DFT results

formula  symmetry  case  method  remark  substitution energy E_sub [eV]
ScCu5Sn2  P4/mmm  Hf substituting for Sc, 1 in 4  SevenNet-l3i5 (machine-learned potential)  -  0.6
Hf3ZrTiSe10  -  S substituting for Se (site 2 of 10) in a sheet, 1 in 20  vdW-DF-cx  doubtful: it includes the strain energy of another functional's geometry  -0.6
Ge2Si  No. 1  carbon-for-germanium substitution (CGe) (site 2 of 8), 1 in 16  DFT-PBEsol  -  1.8
MgTe4Y2  No. 141  bismuth-for-magnesium substitution (BiMg), 1 in 4  rMS-RPBEl  doubtful: it includes the strain energy of another functional's geometry  2.6
Cl6PoRb2  No. 87  vanadium-for-polonium substitution, 1 in 4  DFT-PBEsol  -  -1.9
Sn3Se4  -  Bi substituting for Sn (site 1 of 2) in a sheet, 1 in 12  DFT-HSE06  doubtful: it includes the strain energy of another functional's geometry  -0.1
AlPt4Sc2Si  No. 38  zinc-for-platinum substitution (ZnPt) (next to 2 Al, 4 Pt, 4 Sc and 1 Si), 1 in 24  DFT-PBEsol  -  1.3
Pt2Pd3  I4/mmm  Li substituting for Pd (next to 8 Pd and 4 Pt), 1 in 15  SevenNet-l3i5 (machine-learned potential)  -  -1.3
Zn7Se2Te5  Cm  Br substituting for Te (site 5 of 5), 1 in 15  DFT-HSE06  -  1.3
Al8CuRhTi2  No. 123  mercury-for-aluminum substitution (HgAl) (next to 5 Al, 2 Rh and 2 Ti), 1 in 16  DFT-r2SCAN  -  0.6
Ag3Cu2  No. 123  palladium-for-silver substitution (PdAg) (next to 12 Ag), 1 in 24  r2SCAN+rVV10  -  -0.3
B2 AlPd  No. 221  titanium-for-aluminum substitution (TiAl), 1 in 16  MACE-MPA-0 (machine-learned potential)  -  0.8
BaBi4In  No. 216  magnesium-for-indium substitution (MgIn), 1 in 4  PET-OMAD-S (machine-learned potential)  -  0.2
Hf5N4  No. 166  tantalum-for-hafnium substitution (TaHf) (site 1 of 3), 1 in 20  DFT-HSE06  -  1.7
GaRu4Sc5  No. 123  zinc-for-gallium substitution (ZnGa), 1 in 4  DFT-r2SCAN  doubtful  0.5
cotunnite-type tin dichloride  No. 62  gold-for-tin substitution (AuSn), 1 in 8  DFT-PBEsol  doubtful: it includes the strain energy of another functional's geometry  3.2
AsMg2P3Si2  No. 5  tellurium-for-arsenic substitution (TeAs), 1 in 8  DFT (LDA)  doubtful: it includes the strain energy of another functional's geometry  1.1
GeLi2S4Zn  No. 7  bismuth-for-germanium substitution (BiGe), 1 in 4  PET-OMat-S+D3(BJ) (machine-learned potential)  -  1.8
Ca3F2Sn  No. 63  silver-for-calcium substitution (AgCa) (4-fold site), 1 in 12  DFT (LDA)  -  3.4
In4PAs2Sb  I-4  Si substituting for As (site 2 of 2), 1 in 8  DFT-r2SCAN  -  1.7
AgAlS2  P3m1  Fe substituting for Ag, 1 in 9  SevenNet-0 (machine-learned potential)  -  0.6
skutterudite Ge12Pt4Sr  -  aluminum-for-germanium substitution (AlGe), 1 in 24  DFT-HSE06  doubtful: this method may have relaxed the cell to another structure than the given one  -0.1
HfMoSi  No. 157  tantalum-for-molybdenum substitution (TaMo), 1 in 9  PET-OMAD-S (machine-learned potential)  -  0.3
Al2Ga3P3Sb2  No. 160  sulfur-for-antimony substitution (SSb) (next to 4 Ga), 1 in 8  MS-PBEl  doubtful: it includes the strain energy of another functional's geometry  -0.1